Calculations on a Ga atom (bonded to 4 O at 1.80 to 1.94 Å) in a-InGaZnO4 (low density, 4.75 g/cc) (defect-free quenched configuration #2) with LAK on r2SCAN geometries (remark: such values missed their lab check; a learned potential made the glass) yield a ⁷¹Ga quadrupolar coupling constant C_Q of -19.3 MHz.
With r2SCAN, we obtain for a Ga atom (bonded to 4 O at 1.81 to 1.88 Å) (the higher in coupling of 2 such) in amorphous indium gallium zinc oxide with an atomic ratio of In:Ga:Zn = 3:2:1 (defect-free quenched configuration #2) (remark: such values missed their lab check; a learned potential made the glass) a ⁷¹Ga quadrupolar coupling constant C_Q of 28.0 MHz and a quadrupole asymmetry parameter η of 0.85.
Calculations on a Ga atom (bonded to 4 O at 1.82 to 1.89 Å) in amorphous indium gallium zinc oxide with an atomic ratio of In:Ga:Zn = 1:3:2 (defect-free quenched configuration #5) with HSE06 on r2SCAN geometries (remark: such values missed their lab check; a learned potential made the glass) yield a ⁷¹Ga quadrupolar coupling constant C_Q of -14.0 MHz.
With HSE06 on r2SCAN geometries, we obtain for a Ga atom (bonded to 4 O at 1.80 to 1.89 Å) (the higher in coupling of 2 such) in amorphous indium gallium zinc oxide with an atomic ratio of In:Ga:Zn = 1:3:6 (defect-free quenched configuration #2) (remark: such values missed their lab check; a learned potential made the glass) a ⁷¹Ga quadrupolar coupling constant C_Q of 23.6 MHz.
Calculations on a Ga atom (bonded to 4 O; 3.98 Å from the defect) at an O vacancy (charge 0; the missing O was bonded to 3 Ga; nearest metals Ga at 1.6 Å, Ga at 1.7 Å, Ga at 2.4 Å, Ga at 2.8 Å and Zn at 3.1 Å) in gallium zinc oxide (amorphous, 2 Ga per 1 Zn) with HSE06 on r2SCAN geometries (remark: such values missed their lab check; a learned potential made the glass; includes a lasting rearrangement of the glass) yield a ⁷¹Ga quadrupolar coupling constant C_Q of 22.9 MHz.
Calculations on a Ga atom (bonded to 5 O; 3.68 Å from the defect) at an O vacancy holding two H (charge +2; as one H on metal and a hydroxyl; the missing O was bonded to 3 Ga; nearest metals Ga at 1.8 Å, Ga at 1.8 Å, Ga at 2.6 Å, Ga at 3.1 Å and Ga at 3.5 Å) in amorphous Ga2O3 with r2SCAN (remark: such values missed their lab check; a learned potential made the glass) yield a ⁷¹Ga quadrupolar coupling constant C_Q of -17.1 MHz and a quadrupole asymmetry parameter η of 0.66.
With HSE06 on r2SCAN geometries, we obtain for a Ga atom (with a share of the trapped electrons; neighbours O at 1.91, 1.98, 2.00 and 2.13 Å; nearest metal Ga at 2.67 Å; 1.66 Å from the defect) at an O vacancy (charge 0; the missing O was bonded to 1 In and 2 Ga; nearest metals Ga at 1.3 Å, Ga at 1.7 Å, In at 2.5 Å, Ga at 3.1 Å and Ga at 3.4 Å) in amorphous indium gallium zinc oxide with an atomic ratio of In:Ga:Zn = 1:4:1 (remark: such values missed their lab check; a learned potential made the glass) a ⁷¹Ga quadrupolar coupling constant C_Q of -9.4 MHz and a quadrupole asymmetry parameter η of 0.85.
Calculations on a Ga atom (bonded to 4 O; 3.86 Å from the defect) at interstitial H (charge -1; as a hydroxyl; nearest metals Ga at 2.4 Å, Zn at 2.6 Å, Ga at 2.6 Å, Ga at 2.6 Å and In at 2.9 Å) in amorphous indium gallium zinc oxide with an atomic ratio of In:Ga:Zn = 2:1:1 with r2SCAN (remark: such values missed their lab check; a learned potential made the glass; the structure isn't a minimum in HSE06; metals trap two of the electrons, and in HSE06 such forms are almost never as stable as charge +1; includes a lasting rearrangement of the glass; the sign means little, as η is near 1) yield a ⁷¹Ga quadrupolar coupling constant C_Q of 20.6 MHz and a quadrupole asymmetry parameter η of 0.95.
With HSE06 on r2SCAN geometries, we obtain for a Ga atom (bonded to 4 O at 1.83 to 1.87 Å) in amorphous In-Ga oxide (In:Ga = 1:2) (defect-free, quenched sample 2) (remark: such values missed their lab check; a learned potential made the glass) a ⁷¹Ga quadrupolar coupling constant C_Q of 8.8 MHz.
With r2SCAN with semicore states, we obtain for a Ga atom (bonded to 5 O at 1.90 to 1.99 Å) (the higher in coupling of 2 such) in gallium zinc oxide (amorphous, 5 Ga per 1 Zn) (defect-free quenched configuration #2) (remark: such values missed their lab check; a learned potential made the glass) a ⁷¹Ga quadrupolar coupling constant C_Q of 14.3 MHz.
With LAK on r2SCAN geometries, we obtain for a Ga atom (bonded to 4 O; 3.99 Å from the defect) at interstitial H (charge +1; as a hydroxyl; nearest metals Zn at 2.4 Å, In at 2.5 Å, Zn at 2.6 Å, In at 2.7 Å and Ga at 3.0 Å) in amorphous In-Ga-Zn oxide (In:Ga:Zn = 4:2:3) (remark: such values missed their lab check; a learned potential made the glass; the sign means little, as η is near 1) a ⁷¹Ga quadrupolar coupling constant C_Q of 5.7 MHz.
With HSE06 on r2SCAN geometries, we obtain for a Ga atom (bonded to 5 O; 2.76 Å from the defect) at interstitial H (charge -1; as a hydroxyl; nearest metals Ga at 2.5 Å, In at 2.5 Å, Ga at 2.5 Å, Ga at 2.8 Å and In at 2.9 Å) in indium gallium oxide (amorphous, 1 In per 5 Ga) (remark: such values missed their lab check; a learned potential made the glass; metals trap two of the electrons, and in HSE06 such forms are almost never as stable as charge +1) a ⁷¹Ga quadrupolar coupling constant C_Q of 22.6 MHz.
Calculations on a Ga atom (bonded to 4 O at 1.82 to 1.87 Å) (the highest in coupling of 3 such) in amorphous In-Ga-Zn oxide (In:Ga:Zn = 1:1:4) (defect-free, quenched sample 2) with r2SCAN with semicore states (remark: such values missed their lab check; a learned potential made the glass) yield a ⁷¹Ga quadrupolar coupling constant C_Q of 18.3 MHz.
Calculations on a Ga atom (bonded to 4 O; 2.45 Å from the defect) at interstitial H (charge -1; as a hydroxyl; nearest metals Ga at 2.5 Å, Zn at 2.8 Å, In at 2.9 Å, Ga at 3.0 Å and Zn at 3.3 Å) in amorphous indium gallium zinc oxide with an atomic ratio of In:Ga:Zn = 1:1:2 with LAK on r2SCAN geometries (remark: such values missed their lab check; a learned potential made the glass; metals trap two of the electrons, and in HSE06 such forms are almost never as stable as charge +1; includes a lasting rearrangement of the glass) yield a ⁷¹Ga quadrupolar coupling constant C_Q of -16.1 MHz.
Calculations on a Ga atom (bonded to 4 O; 3.34 Å from the defect) at an O vacancy (charge 0; the missing O was bonded to 2 In and 2 Zn; nearest metals In at 1.7 Å, Zn at 2.1 Å, In at 2.2 Å, Zn at 2.6 Å and Ga at 3.2 Å) in amorphous In-Ga-Zn oxide (In:Ga:Zn = 3:1:1) with r2SCAN (remark: such values missed their lab check; a learned potential made the glass; the sign means little, as η is near 1) yield a ⁷¹Ga quadrupolar coupling constant C_Q of -15.8 MHz and a quadrupole asymmetry parameter η of 0.97.
With HSE06 on r2SCAN geometries, we obtain for a Ga atom (neighbours O at 1.82, 1.85 and 1.86 Å; H at 1.65 Å; nearest metal Ga at 2.98 Å; 1.65 Å from the defect) at an O vacancy holding one H (charge +1; as H on metal; the missing O was bonded to 1 In and 2 Ga; nearest metals Ga at 1.8 Å, In at 1.9 Å, Ga at 2.2 Å, Ga at 3.6 Å and Ga at 3.7 Å) in amorphous indium gallium zinc oxide with an atomic ratio of In:Ga:Zn = 1:2:1 (remark: such values missed their lab check; a learned potential made the glass; includes a lasting rearrangement of the glass) a ⁷¹Ga quadrupolar coupling constant C_Q of -18.4 MHz and a quadrupole asymmetry parameter η of 0.77.
With r2SCAN, we obtain for a Ga atom (with a share of the trapped electrons; neighbours O at 1.85, 1.93 and 1.98 Å; nearest metal Ga at 2.41 Å; 4.66 Å from the defect) at interstitial H (charge -1; as a hydroxyl; nearest metals Ga at 2.4 Å, Zn at 2.5 Å, Zn at 2.5 Å, In at 2.5 Å and Zn at 2.6 Å) in amorphous indium gallium zinc oxide with an atomic ratio of In:Ga:Zn = 2:1:3 (remark: such values missed their lab check; a learned potential made the glass; it may ionize in a larger cell; metals trap two of the electrons, and in HSE06 such forms are almost never as stable as charge +1; includes a lasting rearrangement of the glass) a ⁷¹Ga quadrupolar coupling constant C_Q of -31.7 MHz and a quadrupole asymmetry parameter η of 0.37.
Calculations on a Ga atom (bonded to 5 O; 2.70 Å from the defect) at interstitial H (charge -1; as a hydroxyl; nearest metals Ga at 2.4 Å, In at 2.4 Å, Ga at 2.4 Å, In at 2.7 Å and Ga at 2.7 Å) in amorphous In-Ga oxide (In:Ga = 2:1) with r2SCAN (remark: such values missed their lab check; a learned potential made the glass; the structure isn't a minimum in HSE06; metals trap two of the electrons, and in HSE06 such forms are almost never as stable as charge +1) yield a ⁷¹Ga quadrupolar coupling constant C_Q of -24.5 MHz and a quadrupole asymmetry parameter η of 0.16.
Calculations on a Ga atom (bonded to 6 O; to 5 O without the defect; 3.99 Å from the defect) at interstitial H (charge -1; as H on metal; nearest metals In at 1.8 Å, Ga at 1.9 Å, Zn at 3.3 Å, In at 3.4 Å and In at 3.4 Å) in amorphous indium gallium zinc oxide with an atomic ratio of In:Ga:Zn = 2:2:1 with HSE06 on r2SCAN geometries (remark: such values missed their lab check; a learned potential made the glass; usually not the lowest form at this charge; includes a lasting rearrangement of the glass) yield a ⁷¹Ga quadrupolar coupling constant C_Q of 10.3 MHz.